## BaCl2 (Pnma, no. 62), under biaxial strain of -1.2% in the (001) plane
DFT-PBEsol results
strain energy per atom: 1.483 meV/atom
average in-plane stress (σ_xx + σ_yy)/2 (tensile > 0): -0.643 GPa

## Lu2AsPO8 (I-4m2, no. 119), biaxially strained by +1.6% in the (100) plane, cell otherwise fixed
SevenNet-0+D3(BJ) (machine-learned potential) results
strain energy per atom: 7.403 meV/atom
average in-plane stress (σ_xx + σ_yy)/2 (tensile > 0): 5.909 GPa

## Hf3SnO8 (Pmm2, no. 25), uniaxially strained by +2% along [100], zero transverse strain
DFT-PBE results
strain energy per atom: 4.265 meV/atom
tension-positive uniaxial stress: 6.275 GPa

## ScGaB2N4 (Amm2), +0.5% uniaxial strain along [010]
AM05 results
strain energy per atom: 0.210 meV/atom
tension-positive uniaxial stress: 1.736 GPa

## ordered Sc0.8In0.2N (Immm, no. 71), under biaxial strain of +0.8% in the (010) plane
DFT-PBE results
strain energy per atom: 1.529 meV/atom
average in-plane stress (σ_xx + σ_yy)/2 (tensile > 0): 2.896 GPa

## Pt3NiSi4 (Pm, no. 6), biaxially strained by +2% in the (010) plane, cell otherwise fixed
DFT-PBE results
remark: doubtful
strain energy per atom: 13.07 meV/atom

## GeSi2 (Cm), +1.5% biaxial strain in the (001) plane
GFN1-xTB (tight binding) results
strain energy per atom: 4.025 meV/atom
average in-plane stress (σ_xx + σ_yy)/2 (tensile > 0): 1.866 GPa

## TaSi5C5Sn (P3), +3% uniaxial strain along [11-20], other dimensions held
PET-OMat-S (machine-learned potential) results
strain energy per atom: 9.526 meV/atom
tension-positive uniaxial stress: 8.053 GPa